Calculated properties

| formula | symmetry | theory | computed direct QP gap (G₀W₀+SOC) [eV] | computed G₀W₀+SOC gap difference E_g(direct) − E_g(fundamental) [eV] |
|---|---|---|---|---|
| ordered Sn0.5Ge0.25Si0.25 | I-42d | G0W0@r2SCAN (with r2SCAN's spin-orbit coupling added) | 0.39 | 0.00 |
| RbKP3 | Fmmm | G0W0@r2SCAN (with r2SCAN's spin-orbit coupling added) | 1.97 | 0.00 |
| Ca4Ta2O9 | P-3c1 | G0W0@r2SCAN (with r2SCAN's spin-orbit coupling added) | 6.99 | 0.00 |
| apatite-type Sr5(AsO4)3F | - | G0W0@r2SCAN (with r2SCAN's spin-orbit coupling added) | 7.40 | 0.04 |
| Y3In5O12 | Ia-3d | G0W0@r2SCAN (with r2SCAN's spin-orbit coupling added) | 3.90 | 0.00 |
| TaNbO4 | P21 | G0W0@r2SCAN (with r2SCAN's spin-orbit coupling added) | 1.26 | 0.34 |
| BeTe | F-43m | G0W0@r2SCAN (with r2SCAN's spin-orbit coupling added) | 4.69 | 1.88 |
| Tl2TeI6 | P21/c | G0W0@r2SCAN (with r2SCAN's spin-orbit coupling added) | 2.29 | 0.07 |
| Zn2SiTe4 | I-42m | G0W0@r2SCAN (with r2SCAN's spin-orbit coupling added) | 2.61 | 0.53 |
| γ′-GaSe | - | G0W0@r2SCAN (with r2SCAN's spin-orbit coupling added) | 2.00 | 0.00 |
| Y6WO12 | R-3 | G0W0@r2SCAN (with r2SCAN's spin-orbit coupling added) | 5.13 | 0.05 |
| monoclinic Li2TiO3 | - | G0W0@r2SCAN | 5.53 | 0.19 |
| Ca4Bi2O9 | P-3c1 | G0W0@r2SCAN (with r2SCAN's spin-orbit coupling added) | 3.69 | 0.07 |
| Mg2ZnTe3 | Cmc2_1 | G0W0@r2SCAN (with r2SCAN's spin-orbit coupling added) | 3.30 | 0.00 |
| Al2WO6 | P-31m | G0W0@r2SCAN (with r2SCAN's spin-orbit coupling added) | 4.53 | 0.47 |
| Ba2GeP2 | P2_1/c | G0W0@r2SCAN (with r2SCAN's spin-orbit coupling added) | 1.31 | 0.24 |
| MgAl2GeN4 | I-42m | G0W0@r2SCAN (with r2SCAN's spin-orbit coupling added) | 5.37 | 0.00 |
| BaCa2(AsO4)2 | R-3 | G0W0@r2SCAN (with r2SCAN's spin-orbit coupling added) | 7.24 | 0.16 |
| Mg2Cd2Te3Se | C2 | G0W0@r2SCAN (with r2SCAN's spin-orbit coupling added) | 2.62 | 0.00 |
| AgCd2AlSe4 | I-42m | G0W0@r2SCAN (with r2SCAN's spin-orbit coupling added) | 2.01 | 0.00 |
| Al4CO4 | Cmc2_1 | G0W0@r2SCAN | 6.39 | 0.14 |
| ZnAs2 | P21/c | G0W0@r2SCAN (with r2SCAN's spin-orbit coupling added) | 0.99 | 0.00 |
| Sb3AsS6 | Pmc21 | G0W0@r2SCAN (with r2SCAN's spin-orbit coupling added) | 1.51 | 0.03 |
| Mg2HgSe3 | Imm2 | G0W0@r2SCAN (with r2SCAN's spin-orbit coupling added) | 2.54 | 0.00 |